gaseous ZrFCl2, name: dichlorofluorozirconium | PBE0-D3(BJ)//ωB97X-D3(BJ) | ionization energy without geometry relaxation 8.13 eV
interstitial H in amorphous In-Ga-Zn oxide (In:Ga:Zn = 4:1:1), Fermi level at the conduction band minimum, against ½H2 | HISS (remark: a learned potential made the glass; not checked against measurements) | site-to-site standard deviation of the formation energy in charge state +1 0.22 eV | standard deviation of the formation energy over sites in charge state -1 (only hydride configurations counted for charge -1) 0.34 eV
gas-phase dissociation La(tBu)Cl2 → LaCl2 + tBu | r2SCAN-D4//ωB97X-D3(BJ) (remark: not checked against measurements) | bond dissociation energy at 0 K 2.26 eV
free-standing ZrO$_2$ slab (parent phase: polar orthorhombic Pca21, orientation: (001), cation layers: 6), biaxially strained by -3%, bare surfaces, polar axis [001], surface polarity assigned as cut | PBEsol on r2SCAN+rVV10 geometries (remark: not checked against measurements; the film left that phase as it relaxed, and what it became depends on the search) | surface excess energy per unit area, averaged over both sides and referenced to the equally strained crystal 1.289 J/m2 | total energy referenced to the zero-strain bulk monoclinic phase (space group P21/c) 463.2 meV per cation | vacuum level (VL) offset of the +P face with respect to the −P face 0.00 eV
Mo(110), with half a layer of O in threefold hollows (2×1), reaction HfCl4 → HfCl3* + Cl*, 1.12 nm² cell, gas at 10 Pa | transition-state theory on rev-vdW-DF2//r2SCAN+rVV10 (remark: this method missed its lab check on sticking probabilities; an upper limit; no saddle was found) | log10 of the site-normalised net rate (s⁻¹) at 150 °C, parallel reactions not considered 4.2 | log10 of the site-normalised net rate (s⁻¹) at 250 °C, parallel reactions not considered 4.1 | log10 of the site-normalised net rate (s⁻¹) at 350 °C, parallel reactions not considered 4.0 | log10 of the site-normalised net rate (s⁻¹) at 450 °C, parallel reactions not considered 2.2
amorphous SiO2 with 4.1 OH per nm², reaction O-H* + CoCp(CO)2 → O-Co(CO)2* + CpH (CoCp(CO)2 = dicarbonyl(cyclopentadienyl)cobalt), 1.45 nm² cell | r2SCAN+rVV10 (remark: one patch of a glass that a learned potential made; other bonds change too; the slab has a lower form) | d(Co–O) of the new bond in the product 1.95 Å
amorphous InGaZnO4, In atom (bonded to 5 O; 2.63 Å from the defect) at an O vacancy (charge +2; the missing O was bonded to 1 In, 1 Ga and 2 Zn; nearest metals Zn at 1.9 Å, Ga at 2.4 Å, Zn at 2.5 Å, In at 2.6 Å and Ga at 3.4 Å) | HSE06 on r2SCAN geometries (remark: such values missed their lab check, which had only other elements; a learned potential made the glass; includes a lasting rearrangement of the glass) | C_Q(¹¹⁵In) -402 MHz
HCl/a-Al$_2$O$_3$ (coverage 2.7 nm⁻², clean starting surface), periodic surface cell, 1.11 nm² in area | r2SCAN+rVV10 (remark: a rebuilt layer, which a real surface needn't reach; one patch of a glass that a learned potential made) | valence-band maximum (VBM) of the upper half-slab on the absolute vacuum scale -7.56 eV | lowest empty level of the top half of the slab, measured from vacuum -3.02 eV
FeI(CO)$_2$ → Fe(CO)$_2$ + I (gas phase) | r2SCAN-D4//ωB97X-D3(BJ) (remark: not checked against measurements) | bond dissociation energy at 0 K 3.18 eV
one Ni atom on free-standing pristine monolayer 1H-WSe$_2$, at 2% biaxial tension, relaxed adsorption geometry | r2SCAN+rVV10 (remark: this method missed its lab check) | vertical distance from the sheet midplane 0.86 Å
gaseous ZnH(SiMe3), name: hydrido(trimethylsilyl)zinc | binary-encounter-Bethe (BEB) theory on Hartree-Fock orbitals with an ωB97M-V threshold (remark: not checked against measurements) | Maxwellian electron-impact ionization rate coefficient at T$_e$ = 2 eV 5.5e-16 m³/s | Maxwellian electron-impact ionization rate coefficient at T$_e$ = 3 eV 3.9e-15 m³/s | Maxwellian electron-impact ionization rate coefficient at T$_e$ = 5 eV 2.3e-14 m³/s | Maxwellian electron-impact ionization rate coefficient at T$_e$ = 10 eV 1.1e-13 m³/s
Heusler MgNi$_2$In | r2SCAN | unit-cell parameter a 6.1188 Å [measured: a = 6.167 Å (Cu2MnAl type)]
Cu2O(100) with 5.6 bridging OH per nm² (a model of copper's native oxide), reaction [C2H5O]* + HfCl4 → Cl* + [C2H5O]HfCl3 at a full inhibitor layer of ethanol (bound by EtOH + OH* → C2H5O* + H2O; 5.6 per nm²), 1.43 nm² cell, gas at 10 Pa | transition-state theory on optB88-vdW//r2SCAN+rVV10 (remark: not checked against measurements; a higher saddle may lie on the way; an unconfirmed saddle; other bonds change too; with estimated vibrations) | log10 of the backward rate constant (s⁻¹) at 250 °C -3.3
a 4-atom Ru cluster on Ir(111), lowest form found, unreacted with the surface | PBEsol (remark: the same calculation in r2SCAN+rVV10 missed its lab check) | E$_b$/n relative to isolated adatoms (positive = attractive) 0.76 eV | detachment energy of one atom to an isolated adatom 1.11 eV | excess energy per atom relative to the bulk metal 1.34 eV | E$_b$/n relative to isolated gas-phase atoms (positive = bound) 6.43 eV | E_2 + E_2 − E$_N$ (adsorbed clusters, N the total number of atoms) 1.42 eV
zinc-blende GeSi (space group F-43m), vacancy on Si's site, ordered model, charge +2, no free-carrier scattering, 1e20 defects/cm³ | r2SCAN + T-matrix and Boltzmann transport (remark: this method missed its lab check on dopants that give free carriers; the change in the bonds probably reaches beyond the atoms calculated; the real, disordered material conducts heat much less well; a lower structure may have been missed; this charge state may not be the stable one; rough, as an atom is too loosely held to be harmonic; sensitive to a small gap between the defect's levels) | κ$_{ph}$ at T = 200 K 30.5 W/m·K | κ$_{ph}$ at T = 400 K 20.0 W/m·K | κ$_{ph}$ at T = 600 K 16.1 W/m·K
SiH$_3$CH$_3$* ⟶ SiH$_2$CH$_3$* + H* dissociation on the mixed Ru/Si-terminated (110) facet of RuSi (CsCl type) | RPBE//rev-vdW-DF2 (remark: not checked against measurements) | energy of reaction with all species adsorbed separately 0.04 eV
amorphous In-Ga-Zn-O (In:Ga:Zn = 3:1:2), O atom (bonded to 2 In and 2 Zn at 2.01 to 2.28 Å), defect-free, melt-quenched sample 7 | LAK on r2SCAN geometries (remark: such values missed their lab check; a learned potential made the glass) | oxygen-17 quadrupolar coupling C_Q -1.50 MHz
hexagonal La2O3 (space group P-3m1), vacancy of O, on the O site with 4 La neighbours at a mean 2.39 Å, net spin 0 μB at charge +2 and 1 μB at charge +1, in a metastable form at charge +1 | DD-r2SCAN (remark: such values missed their lab check) | emission FWHM at 0 K for electron capture in charge state +2 0.46 eV
the aqueous cleavage of the Si-N bond of Si(NH2)2F-NHSiH3 (a cluster model of silicon nitride) by acid hydrolysis with H3O⁺, 3 further explicit waters, etchant at 1 mol/L, associative path | DLPNO-CCSD(T)/CBS//B3LYP-D4 plus ωB97M-V/SMD solvation (remark: this method missed its lab check) | TS4 Gibbs free energy w.r.t. reactants at infinite separation (Si–O bond making, 25 °C) -40.4 kJ/mol | Gibbs free energy change from the separated reactants to the fourth intermediate (an adduct) at 25 °C -49.8 kJ/mol | G(TS5) − G(separated reactants) at 25 °C for the step with 3 H transfers -20.7 kJ/mol | ΔG of the fifth intermediate (adduct) vs. separated reactants at 25 °C -92.5 kJ/mol | Gibbs energy ΔG of transition state 6 (silicon–nitrogen bond cleavage) at 25 °C referenced to the reactants at infinite separation -68.3 kJ/mol | ΔG of the product complex vs. separated reactants (25 °C) -101.2 kJ/mol
β-silicon nitride, Vac$_{Si}$ center, charge -3, spin 1/2, about Cs symmetry, nucleus: N with 2 Si at 1.65 to 1.66 Å, with the most spin | r2SCAN on HSE06 geometries (remark: in a test radical the isotropic part was over 25% off the all-electron value) | isotropic ¹⁴N hfcc 47.1 MHz | axial part b of the ¹⁴N hyperfine interaction (A∥ = a$_{iso}$ + 2b) 35.2 MHz
gas-phase dissociation TiF4(py)⁻ (in loosely held pieces) → TiF4⁻ + pyridine, py: pyridine | ωB97M-V//ωB97X-D3(BJ) (remark: not checked against measurements) | ΔE of dissociation at 0 K 0.40 eV
otherwise H-covered 4H-SiC(0001) with bilayer steps, reaction SiH2Cl2(g) → SiHCl2* + H* (dissociative adsorption; SiHCl2 goes to the C atom and H to the Si atom) at an atom of a step's edge and a top atom bonded to it (bare C and bare Si), 2.62 nm² cell | transition-state theory on ωB97M-V//r2SCAN+rVV10 (remark: r2SCAN+rVV10 missed its lab check on barriers) | log10 of the number of barrier crossings per second per free site from the gas at 1 Torr, 1100 °C 2.1 | log10 of the number of barrier crossings per second per free site from the gas at 1 Torr, 1350 °C 2.1 | log10 of the number of barrier crossings per second per free site from the gas at 1 Torr, 1600 °C 2.0 | log₁₀ of the first-order rate constant for reaction from the adsorbed state, in s⁻¹, at 1100 °C 10.5 | log₁₀ of the first-order rate constant for reaction from the adsorbed state, in s⁻¹, at 1350 °C 10.7 | log₁₀ of the first-order rate constant for reaction from the adsorbed state, in s⁻¹, at 1600 °C 10.9
amorphous GeS2, reaction S-S + HF → S-F + H-S of one molecule with one S-S bond, at one 2.05 Å bond picked for a low transition state and as typical, with the attacked S bonded to 1 S and 1 Ge, and the leaving S to 1 S and 1 Ge at an angle of 100° to the bond | rev-vdW-DF2 on r2SCAN+rVV10 geometries (remark: barely checked against measurements; a learned potential made the glass; other bonds change too; probably about 0.2 eV too low, to judge by coupled cluster on molecules; the highest of 2 saddles; a higher saddle may lie on the way) | reaction barrier measured from the free molecule and the empty glass 1.81 eV | E$_{TS}$ − E(lowest state of the molecule beside the bond) 2.13 eV
bare (0001) face of ruthenium, full inhibitor layer of acetic acid (bound by AcOH → C2H3O2* + ½ H2), surface cell area 1.57 nm², 7.6 molecules nm⁻² | rev-vdW-DF2//r2SCAN+rVV10 (remark: r2SCAN+rVV10 missed its lab check on layers' densities and losses) | mean per-molecule reaction energy (ΔE) -1.41 eV | reaction energy for reinstating the most weakly bound molecule in the layer -1.07 eV